With optB86b-vdW, we obtain for monoclinic Sn2Pb2SeTe3 (space group C2/m) (remark: doubtful: the gap is so narrow that the bands may be inverted) a reciprocal of the direction-averaged inverse hole effective mass of 0.075 mₑ.

Calculations on a freestanding sheet of monoclinic WSTe (space group Pm) (1-layer) with r²SCAN+D3(BJ) yield a reciprocal of the direction-averaged inverse hole effective mass of 0.421 mₑ.

Calculations on a freestanding sheet of orthorhombic WSSe (space group Pnnm) (1-layer) with rev-vdW-DF2 yield a reciprocal of the direction-averaged inverse hole effective mass of 0.441 mₑ.

With SCAN+rVV10, we obtain for monoclinic PbSr2Ba2GeS8 (space group Pm) a reciprocal of the direction-averaged inverse hole effective mass of 0.541 mₑ.

Calculations on a freestanding sheet of rhombohedral Ga2SeS (space group R3m) (3-layer) with DFT-LDA yield a reciprocal of the direction-averaged inverse hole effective mass of 3.091 mₑ.

Calculations on triclinic Si4SeS3 (space group P1) with HSE yield a reciprocal of the direction-averaged inverse hole effective mass of 0.455 mₑ.

Calculations on YScIn4N6 (space group C2/m) with r²SCAN yield a reciprocal of the direction-averaged inverse hole effective mass of 0.476 mₑ, a shear modulus (VRH average) of 105.3 GPa, an isotropic Young's modulus in the Voigt–Reuss–Hill (VRH) scheme of 265.2 GPa, an enthalpy of mixing ΔH_mix from the Immm end members ScIn2N3 and YIn2N3 of 3.076 meV per atom, a polycrystalline Poisson's ratio ν (Hill average) of 0.260 and a v_L (polycrystal) of 6.660 km s⁻¹.

With MVS, we obtain for monoclinic Ba2SiSe2S3 (space group Cm) a reciprocal of the direction-averaged inverse hole effective mass of 1.064 mₑ.

Calculations on orthorhombic ZnPb3SSe3 (space group Amm2) with GAM (remark: doubtful: it relaxed to a cell whose proportions differ from the given one's by over 8%) yield a reciprocal of the direction-averaged inverse hole effective mass of 0.492 mₑ.

With r²SCAN+D3(BJ), we obtain for a freestanding sheet of monoclinic Sn2Ti2ZrS10 (space group C2/m) (1-layer) a reciprocal of the direction-averaged inverse hole effective mass of 0.425 mₑ.

Calculations on orthorhombic Y4CaSrO8 (space group Amm2) with mBJ (remark: doubtful) yield a reciprocal of the direction-averaged inverse hole effective mass of 1.797 mₑ.

Calculations on monoclinic Zr4Ca3SrO12 (space group Pm) with GGA-PBEsol (remark: doubtful) yield a reciprocal of the direction-averaged inverse hole effective mass of 0.951 mₑ.

With GAM, we obtain for monoclinic Re3MnCa2O16 (space group Cm) a reciprocal of the direction-averaged inverse hole effective mass of 5.180 mₑ.

Calculations on cubic ZnSr2SeO6 (space group Fm-3m) with HSE (remark: doubtful) yield a reciprocal of the direction-averaged inverse hole effective mass of 1.126 mₑ.

With BEEF-vdW, we obtain for triclinic CuLiMgSiSTe3 (space group P1) (remark: doubtful) a reciprocal of the direction-averaged inverse hole effective mass of 0.487 mₑ.

Calculations on monoclinic CdPb4Se2STe2 (space group Cm) with GGA-PBEsol yield a reciprocal of the direction-averaged inverse hole effective mass of 0.258 mₑ and an enthalpy of mixing ΔH_mix from the R-3m end members Pb4CdSe3Te2 and Pb4CdS3Te2 of 1.054 meV per atom.

With r²SCAN+D3(BJ)-ATM, we obtain for Ba5SrS5O (space group Cm) a reciprocal of the direction-averaged inverse hole effective mass of 0.659 mₑ and an enthalpy of mixing ΔH_mix from the C2/m end members Ba5SrO6 and Ba5SrS6 of 61.48 meV per atom.

With GGA-PBEsol, we obtain for rhombohedral SnInI3 (space group R-3) a reciprocal of the direction-averaged inverse hole effective mass of 0.323 mₑ.

With rev-vdW-DF2, we obtain for HfW2O8 (space group C2/m) (remark: doubtful) a reciprocal of the direction-averaged inverse hole effective mass of 3.545 mₑ.

Calculations on monoclinic Sn2CaRb2Se4 (space group C2/m) with r²SCAN (remark: doubtful) yield a reciprocal of the direction-averaged inverse hole effective mass of 0.594 mₑ.

Calculations on triclinic Zr2SO3I4 (space group P1) with DFT-LDA (remark: doubtful) yield a reciprocal of the direction-averaged inverse hole effective mass of 1.100 mₑ.

With r²SCAN+D3(BJ)+SOC, we obtain for FrScSe2 (space group P63/mmc) a reciprocal of the direction-averaged inverse hole effective mass of 0.462 mₑ.

Calculations on YNbO4 (space group I41/amd) with r²SCAN yield a reciprocal of the direction-averaged inverse hole effective mass of 1.539 mₑ.

Calculations on trigonal MgKSbBr6 (space group P312) with r²SCAN (remark: doubtful) yield a reciprocal of the direction-averaged inverse hole effective mass of 6.205 mₑ.